Calculated properties

We ran r2SCAN on the (111) surface of TiCdAl2 (P4/mmm) and found that its surface formation energy is 1.3 J/m^2.